H grain-boundary diffusion in the (11-23)[1-100] symmetric tilt GB of HCP Ru by r2SCAN meta-GGA (remark: this method missed its lab check) -> H interstitial migration barrier along [1-100] 0.30 eV, H interstitial migration barrier along [11-2-2] 0.52 eV
a shorted capacitor of polar (Pca21) Hf0.5Zr0.5O2 (001) between W(110) electrodes, 8 cation planes thick, ordered alloy, bcc W strained to fit the film, single domain, polarization counted from cubic fluorite, with Ga in place of all the outermost cations and 1/2 O removed for each outermost cation at its top interface, polarized toward the top interface by r2SCAN+rVV10 (remark: not checked against measurements; an interface reacted) -> out-of-plane polarization ratio P_mid-film/P_bulk 105 %
bare ZrN(100), ordered monolayer of the phosphonic acid C6H7O3P (R-PO(OH)2 → RPO3H* + ½ H2, R = phenyl), 4.77 molecules per nm², 2 per cell by optB88-vdW on rev-vdW-DF2 geometries (remark: this kind of calculation missed its lab check; such changes were mostly too negative; noisy by about 0.05 eV) -> WF shift vs. uncoated substrate 0.02 eV
protonolysis reaction AlH(CH3)2(g) + H2(g) → AlH2(CH3)(g) + CH4(g) by PW6B95-D3(BJ)//ωB97X-D3(BJ) (remark: the same calculation in ωB97M-V missed its lab check on activation energies) -> activation enthalpy at 298 K relative to the separated reactants on the singlet surface 105.5 kJ mol⁻¹
bare Cu(111), band of the symmetric Cu-O stretch of O bonded to three Cu (one mode per cell) at the reacting site after the step MoO2Cl2 → MoOCl2* + O*, 0.9 nm² cell by rev-vdW-DF2 (remark: the product may have lower forms) -> mean internuclear distance r of the bonds taking part in the stretch 1.885 Å
HfZrO4 [Pc], Y on Zr's site next to a vacancy of O, polar orthorhombic phase, Hf and Zr in alternate (001) planes, charge 0, spin 1/2, on the O site with 1 Hf and 2 Zr at a mean 2.11 Å, about C1 symmetry, nucleus: Hf with 7 O at 2.04 to 2.27 Å, 3.52 Å from the atom with the most spin by r2SCAN on HSE06 geometries -> spin density integrated over the atom's Voronoi cell 0.006 electrons
α-Al2O3 [R-3c], F on O's site next to Y on Al's site, charge 0, spin 1/2, about C1 symmetry, nucleus: Al with 6 O at 1.77 to 2.00 Å, 3.6 Å from the atom with the most spin by PBEsol on HSE06 geometries (remark: this charge is never the stable one; the isotropic part lacks core polarization) -> isotropic hyperfine parameter a for ²⁷Al 39.5 MHz, ²⁷Al anisotropic hyperfine constant b (A∥ = a + 2b) 1.30 MHz
the reaction Si2H6* → 2 SiH3* on Ni/Si-terminated NiSi(010) (axes b < a < c) by harmonic transition-state theory on rev-vdW-DF2 (remark: this method missed its lab check on barriers; a pose with a barely broken bond is lower) -> log10 of the backward rate constant in site⁻¹ s⁻¹ at 300 °C and unit coverages 5.8
amorphous HfO2/monolayer WSe2 stack, W atom (bonded to 5 Se at 2.50 to 2.52 Å; 2.6 Å from the defect's centre; 3.1 Å into the monolayer WSe2 from the other interface) at a Se vacancy (charge -1; spin moment 1 μB; 1.6 Å into the monolayer WSe2 from the interface) in a stack by r2SCAN ΔSCF on HSE06+D3(BJ) geometries (remark: atoms' shifts narrowly missed their lab check; one small model of the interface; the mean of any spin-split line) -> W 4f BE shift with respect to the mean line of pristine 1L WSe2 -0.73 eV
alpha-quartz silica, tin at the silicon position complexed with an interstitial lithium atom (Sn_Si–Li_i), charge 0, spin 1/2, about C1 symmetry, nucleus: O with 1 Si at 1.59 Å and 1 Sn at 1.96 Å, 1.96 Å from the atom with the most spin by r2SCAN on HSE06 geometries (remark: in a test radical the isotropic part was over 25% off the all-electron value) -> ¹⁷O isotropic hyperfine coupling constant -77.3 MHz, anisotropic ¹⁷O hyperfine coupling constant b (A∥ = a + 2b) -17.1 MHz
intermediate in the gas-phase formation of WH2Cl4 and BH2Cl from WHCl5 and BH3 via ligand exchange, on the singlet surface, new bonds made with the old ones still present by ωB97M-V//ωB97X-D3(BJ) (remark: not checked against measurements) -> relative enthalpy ΔH at 298 K (isolated reactants taken as zero) -129.8 kJ mol⁻¹
bare Ag(111), ordered monolayer of the sulfonic acid C10H5F17O3S (R-SO3H → RSO3* + ½ H2, R = 1H,1H,2H,2H-perfluorodecyl), 3.47 molecules per nm², 1 per cell by optB88-vdW on rev-vdW-DF2 geometries (remark: this kind of calculation missed its lab check; such changes were mostly too negative; noisy by about 0.05 eV) -> WF shift vs. uncoated substrate 0.99 eV
reaction Ni(CH2CHCH2)Cp(g) + 13 AlH(CH3)2(g) → NiAl3(s) + Al(CH2CHCH2)(CH3)2(g) + AlCp(g) + 8 Al(CH3)3(g) + 13/2 H2(g) by ωB97M(2) with measured sublimation enthalpies and rev-vdW-DF2's formation energy of the solid (remark: the same calculation in ωB97M-V missed its lab check) -> heat of reaction at 298 K (ΔH) -5.56 eV
the aqueous cleavage of the B-N bond of B(NH2)2-NHB(NH2)2 (a cluster model of boron nitride) by HF, 3 further explicit waters, etchant at 1 mol/L, associative path by PBE0-D3(BJ)/SMD//B3LYP-D4 (remark: this method missed its lab check; in ωB97M-V/SMD it lies below a neighboring minimum, so is no barrier from that side) -> Gibbs free energy of the second transition state (H transfer) relative to the separated reactants at 25 °C 17.5 kJ mol⁻¹, TS3 free energy referenced to the free reactants (H transfer, 25 °C) 15.1 kJ mol⁻¹
4H-SiC [P63mc], S on C's site next to a vacancy of Si, 4H polytype, charge +1, spin 3/2, on the hexagonal site of Si and the quasi-cubic site of C, about Cs symmetry, nucleus: Si with 4 C at 1.85 to 1.89 Å, 1.85 Å from the atom with the most spin, mean of 2 alike by DD-PBE0 on HSE06 geometries (remark: a state with opposed spins is lower; the ground state is unsure) -> spin density integrated over the atom's Voronoi cell 0.013 electrons
interstitial O near the interface of SiO2 on 4H-SiC(1-100), 0.1 Å into the amorphous SiO2 from interface 2, bonded to 3 Si at charge +2, bonded to 2 Si at charge -2, Fermi level at the VBM of 4H-SiC, against O2 molecules by HSE06 hybrid DFT (remark: one site in one model; not checked against measurements) -> formation energy of the defect with charge q = 0 -1.30 eV